Computed values

Task: estimate the DFT (PBEsol) result for the neutral V_K defect in CsKNiF6 (space group #216) (vs. pure elements, 36 atoms/cell).
Answer: formation energy E_f 6.5 eV

Q: What does PW91 give for the neutral V_Pd defect in K2PdC2 (space group #164) (vs. pure elements, 30 atoms/cell) (remark: doubtful: it includes the strain energy of another functional's geometry)?
A: The formation energy E_f is 1.4 eV.

Q: What does optB88-vdW give for the neutral Ta_Mo defect (site 1 of 2) in TaWMo2S8 (space group #156) (vs. pure elements, 36 atoms/cell) (remark: doubtful: it includes the strain energy of another functional's geometry)?
A: The formation energy E_f is -0.6 eV.

Q: What does DFT (PBE) give for the neutral V_Rb defect (next to 1 As, 3 P and 7 Rb) in ordered Rb3P0.5As0.5 (space group #187) (vs. pure elements, 24 atoms/cell)?
A: The formation energy E_f is 0.5 eV.

Q: What does DFT (PBEsol) give for the neutral V_Ti defect (next to 6 N) in Ti2HfCN2 (space group #156) (referenced to the elemental phases, 24 atoms per supercell, biaxial ε∥ = +2.4% in (0001))?
A: The formation energy E_f is 4.3 eV.

Q: What does SevenNet-l3i5 (machine-learned potential) give for the neutral N_i defect in NbW2C2N (space group #156) (vs. pure elements, 24 atoms/cell)?
A: The formation energy E_f is 2.2 eV.

Task: estimate the DFT (PBEsol) result for the neutral V_O defect in scheelite SrWO4 (vs. pure elements, 24 atoms/cell) (remark: doubtful: it includes the strain energy of another functional's geometry).
Answer: formation energy E_f 5.5 eV

Task: estimate the DFT (PBE) result for the neutral Al_In defect in ordered In0.5Al0.5P (space group #26) (vs. pure elements, 32 atoms/cell) (remark: doubtful: it includes the strain energy of another functional's geometry).
Answer: formation energy E_f -0.9 eV

Task: estimate the DFT-LDA result for the neutral V_Ti defect (site 2 of 2) in Ti3CN2 (space group #71) (vs. pure elements, 30 atoms/cell) (remark: doubtful: it includes the strain energy of another functional's geometry).
Answer: formation energy E_f 5.6 eV

Task: estimate the DFT (r2SCAN) result for the neutral Sc_As defect in B1 ScAs (32-atom supercell, As-rich conditions) (remark: doubtful: it includes the strain energy of another functional's geometry).
Answer: formation energy E_f 8.9 eV

Task: estimate the DFT (r2SCAN) result for the neutral V_O defect (site 2 of 2) in HfZrGe2O8 (space group #5) (vs. pure elements, 24 atoms/cell).
Answer: formation energy E_f 4.4 eV

Task: estimate the LAK result for a neutral C vacancy (2-fold site) in rhombohedral B4C (space group R-3m) (60-atom cell, C-rich) (remark: doubtful: it includes the strain energy of another functional's geometry).
Answer: formation energy E_f 0.1 eV

Task: estimate the DFT-LDA result for the neutral Ga_As defect (site 3 of 4) in GaB5As6 (space group #25) (vs. pure elements, 24 atoms/cell) (remark: doubtful).
Answer: formation energy E_f 2.0 eV

Q: What does DFT-LDA give for the neutral V_N defect (site 1 of 2) in phenacite-type Ge3N4 (28-atom supercell, Ge-rich conditions) (remark: doubtful: it includes the strain energy of another functional's geometry)?
A: The formation energy E_f is 2.6 eV.

Task: estimate the WC result for the neutral S_i defect in CuCrS2 (space group #160) (vs. pure elements, 28 atoms/cell) (remark: doubtful: it includes the strain energy of another functional's geometry).
Answer: formation energy E_f 1.2 eV

Q: What does DFT (r2SCAN) give for a neutral Zr vacancy (site 3 of 4) in HfZr4C2N3 (space group Cm) (30-atom cell, from the pure elements) (remark: doubtful: it includes the strain energy of another functional's geometry)?
A: The formation energy E_f is 4.5 eV.

Q: What does r²SCAN+rVV10 give for the neutral O_i defect in ordered Hf0.6Zr0.4N (space group #166) (vs. pure elements, 40 atoms/cell) (remark: doubtful: it includes the strain energy of another functional's geometry)?
A: The formation energy E_f is -0.8 eV.

Q: What does DFT-LDA give for a neutral S-on-Se antisite (site 2 of 2) in SnSSe (space group P3m1) (24-atom cell, from the pure elements) (remark: doubtful: it includes the strain energy of another functional's geometry)?
A: The formation energy E_f is -0.3 eV.

Q: What does r²SCAN+rVV10 give for the neutral V_Sn defect (site 2 of 3) in ordered Sn0.75Ge0.25O2 (space group #47) (vs. pure elements, 24 atoms/cell) (remark: doubtful: it includes the strain energy of another functional's geometry)?
A: The formation energy E_f is 13.5 eV.

Task: estimate the DFT-LDA result for the neutral V_Se defect (site 2 of 6) in Hf4SSe6Te (space group #6) (vs. pure elements, 24 atoms/cell) (remark: doubtful: it includes the strain energy of another functional's geometry).
Answer: formation energy E_f 4.1 eV

Q: What does PBEsol+D3(BJ) give for the neutral V_Mg defect in β-MgCl2 (space group #164) (+1% biaxial (0001) strain, 27-atom supercell, Mg-rich conditions) (remark: doubtful: it includes the strain energy of another functional's geometry)?
A: The formation energy E_f is 8.1 eV.

Q: What does r²SCAN+D3(BJ)-ATM give for the neutral V_I defect in La2Al2I (space group #194) (vs. pure elements, 40 atoms/cell)?
A: The formation energy E_f is 4.5 eV.

Q: What does DFT (PBE) give for a neutral Hg-on-Cd antisite in CdHgSSe (space group R3m) (28-atom cell, from the pure elements)?
A: The formation energy E_f is 0.9 eV.

Task: estimate the DFT (PBE) result for the neutral V_Zn defect (site 2 of 4) in ordered ZnS0.75Se0.25 (space group #156) (vs. pure elements, 32 atoms/cell).
Answer: formation energy E_f 3.6 eV

Q: What does TPSS give for a neutral As vacancy in Al3PAsSb (space group P3m1) (24-atom cell, from the pure elements) (remark: doubtful: it includes the strain energy of another functional's geometry)?
A: The formation energy E_f is 3.9 eV.

Task: estimate the DFT-LDA result for a neutral S vacancy (site 4 of 4) in GeSb2S4 (space group R3m) (28-atom cell, from the pure elements) (remark: doubtful: it includes the strain energy of another functional's geometry).
Answer: formation energy E_f 1.8 eV

Task: estimate the DFT (PBEsol) result for the neutral V_O defect (site 1 of 8) in HfZrTi2O8 (space group #6) (vs. pure elements, 24 atoms/cell).
Answer: formation energy E_f 5.0 eV

Q: What does optB88-vdW give for the neutral H_i defect in ordered Al0.75Ga0.25N (space group #221) (vs. pure elements, 32 atoms/cell) (remark: doubtful: it includes the strain energy of another functional's geometry)?
A: The formation energy E_f is 4.3 eV.

Q: What does DFT (r2SCAN) give for the neutral V_Si defect (site 5 of 9) in ordered Sn0.1Si0.9 (space group #8) (30-atom supercell, Si-rich conditions)?
A: The formation energy E_f is 3.7 eV.

Q: What does MACE-MPA-0 (machine-learned potential) give for a neutral H interstitial in rock-salt BaTe (space group Fm-3m) (32-atom cell, Te-rich)?
A: The formation energy E_f is 0.7 eV.

Task: estimate the DFT (PBE) result for the neutral Si_C defect in Si4Ge3C (space group #215) (vs. pure elements, 32 atoms/cell).
Answer: formation energy E_f -1.7 eV

Task: estimate the PET-OMat-S+D3(BJ) (machine-learned potential) result for a neutral Nb vacancy in ferroelectric LiNbO3 (space group R3c) (40-atom cell, from the pure elements).
Answer: formation energy E_f 16.7 eV